Calculated properties

Na4Pd3 (space group P6/mmm) by r²SCAN => D_calc 4.94 g/cc, energy above the lowest-energy combination of other phases 19 meV/atom, cohesive energy 2.47 eV atom⁻¹, electronic DOS g(E_F) 0.33 per eV per atom
trigonal Lu4NH4 (space group P3m1) by r²SCAN+rVV10 => D_calc 10.24 g/cc, energy above the lowest-energy combination of other phases 35 meV/atom, cohesive energy 4.58 eV atom⁻¹, electronic DOS g(E_F) 0.20 per eV per atom
tetragonal Ti2AuIn (space group I4/mmm) by r²SCAN => D_calc 9.45 g/cc, cohesive energy 4.20 eV atom⁻¹, electronic DOS g(E_F) 0.646 per eV per atom
monoclinic Ru3Rh3Ge8 (space group C2) by r²SCAN => D_calc 8.98 g/cc, cohesive energy 5.12 eV atom⁻¹, electronic DOS g(E_F) 0.43 per eV per atom
orthorhombic YAlC (space group Cmcm) by PBEsol => D_calc 4.44 g/cc, electronic DOS g(E_F) 0.14 per eV per atom
monoclinic Sr2CaTeO6 (space group P2_1/c) by r²SCAN => D_calc 5.23 g/cc, energy above the lowest-energy combination of other phases -39 meV/atom, cohesive energy 5.12 eV atom⁻¹
rhombohedral Pd3Te2 (space group R32) by r²SCAN => D_calc 8.86 g/cc, energy above the lowest-energy combination of other phases -70 meV/atom, cohesive energy 3.77 eV atom⁻¹, electronic DOS g(E_F) 0.34 per eV per atom; vs experimental value: Pd3Te2 (Rh3Te2 type, Cmcm): density 9.87 g/cm³ (X-ray density, X-ray diffraction)
MgCuAs (space group P4/nmm) by r²SCAN => D_calc 5.50 g/cc, energy above the lowest-energy combination of other phases 22 meV/atom, cohesive energy 3.25 eV atom⁻¹